{"compound": "MgBe2N2", "space_group": "No. 164", "system": "+0.5% [0001] uniaxial strain", "method": "GW (G0W0 from PBE)", "calculated energy band gap [eV]": 5.6}